Simulation summary

Within r2SCAN+rVV10, V2MoO6F4 [P21] is found to have an atomic volume of 12.5 Å3/atom.
CrLaC₂ [Cc] was studied in r2SCAN, where its net magnetic moment μ equals 0.00 μB per atom.